Simulation summary

Task: estimate the DFT-r2SCAN result for Ni3Ir2Co5 (space group #156) (at the lattice parameters of Ru3Ir2Co5).
Answer: magnetization M 1.3 Bohr magnetons per atom

Q: What does DFT-PBEsol give for Y2MnNi4P3 (space group #115)?
A: The transverse wave speed cT in a polycrystalline solid is 3.317 km s⁻¹ and the Debye temperature derived from elastic moduli is 458.6 K.

Q: What does DFT-PBEsol give for ordered Ta1.5Nb0.5Ru (space group #12)?
A: The D(E) averaged from about 0.4 eV below to about 0.4 eV above EF is 0.795 states/eV per atom, the Γ-point frequency of the computational cell's topmost phonon branch is 237.3 1/cm and the total-energy difference E − E(ordered Amm2) is -0.556 meV per atom.

Q: What does r²SCAN+rVV10 give for A7 phosphorus (space group #166) ((0001) plane strained biaxially by -1%)?
A: The D(E) averaged from about 0.2 eV below to about 0.2 eV above EF is 0.157 states/eV per atom, the Fermi-surface average of vF is 6.707 10⁵ m/s, the E_strained − E_unstrained is 2.452 meV per atom and the half-trace of the in-plane stress tensor (compression negative) is -2.288 GPa.